crystal; space group; method; result
MnRb2TeO6; P-31c; r²SCAN+U; maximum integrated spin magnetization within an atomic sphere 2.69 μ_B
CoFeP2O7; P1; r²SCAN+U; maximum integrated spin magnetization within an atomic sphere 3.45 μ_B
Cr2AsN; Pmmn; r2SCAN meta-GGA; "maximum integrated spin magnetization within an atomic sphere 2.29 μ_B; ΔE (lowest non-altermagnetic order minus lowest altermagnetic order) -179 meV per magnetic atom"
Ga2Sr6N; P21/c; r2SCAN meta-GGA; maximum integrated spin magnetization within an atomic sphere 0.29 μ_B
UCuO4; P21/c; r²SCAN+U; "maximum integrated spin magnetization within an atomic sphere 0.69 μ_B; ΔE (lowest non-altermagnetic order minus lowest altermagnetic order) -2.1 meV per magnetic atom"
K3USn2S6; C2/m; r²SCAN+rVV10; maximum integrated spin magnetization within an atomic sphere 1.25 μ_B
La3Fe8B6; Fmmm; r2SCAN meta-GGA; maximum integrated spin magnetization within an atomic sphere 2.39 μ_B
Ti3NbV2P6O24; R3; r²SCAN+U; maximum integrated spin magnetization within an atomic sphere 2.33 μ_B
Al5Fe2; P63/mmc; r2SCAN meta-GGA; "maximum integrated spin magnetization within an atomic sphere 1.89 μ_B; ΔE (lowest non-altermagnetic order minus lowest altermagnetic order) -94 meV per magnetic atom"
Gd3O4Cl; Cmcm; r2SCAN meta-GGA; "maximum integrated spin magnetization within an atomic sphere 6.84 μ_B; ΔE (lowest non-altermagnetic order minus lowest altermagnetic order) -2.5 meV per magnetic atom"
Fe2MnSc2; Pmmn; r2SCAN meta-GGA; maximum integrated spin magnetization within an atomic sphere 3.31 μ_B
TiMgGd2O6; P21/c; r2SCAN meta-GGA; "maximum integrated spin magnetization within an atomic sphere 6.85 μ_B; ΔE (lowest non-altermagnetic order minus lowest altermagnetic order) -0.7 meV per magnetic atom"
FeBaF5; C2/c; r²SCAN+U; "maximum integrated spin magnetization within an atomic sphere 4.06 μ_B; ΔE (lowest non-altermagnetic order minus lowest altermagnetic order) -0.5 meV per magnetic atom"
Ti2Cr3La3Ba2O15; Cmmm; r²SCAN+U; maximum integrated spin magnetization within an atomic sphere 2.33 μ_B
Mn5AgBr12; C2/m; r²SCAN+U+rVV10; maximum integrated spin magnetization within an atomic sphere 4.55 μ_B
AlFeSr2O5; Cmc21; r²SCAN+U; "maximum integrated spin magnetization within an atomic sphere 3.80 μ_B; ΔE (lowest non-altermagnetic order minus lowest altermagnetic order) -9.8 meV per magnetic atom"